DFT results

crystal & functional & energy of formation [eV/atom] \\
\hline
Th3P4-type Nd$_{3}$Te$_{4}$ & HSE06+D3 & -1.76 \\
calciotantite (CaTa$_{4}$O$_{11}$) & HSEsol & -3.13 \\